Simulation summary

## InGaZnO₄ (amorphous, low density, 5.24 g/cm³), O vacancy holding one H (charge 0; as H on metal; the missing O was bonded to 2 In and 2 Zn; nearest metals Zn at 1.8 Å, Zn at 2.0 Å, Ga at 3.3 Å, In at 3.3 Å and In at 3.4 Å)
LAK on r2SCAN geometries results
remark: not checked against measurements; a learned potential made the glass; it may ionize in a larger cell; this form is never the stable one in HSE06
root-mean-square width of the entire electron spin resonance spectrum arising from indium, gallium and hydrogen hyperfine interactions: 558.5 mT
root-mean-square width of the entire electron spin resonance spectrum arising from indium, gallium and hydrogen hyperfine interactions (neglecting the nucleus that broadens it most): 16.7 mT
normalized participation ratio of the spin density (~170-atom cell): 0.032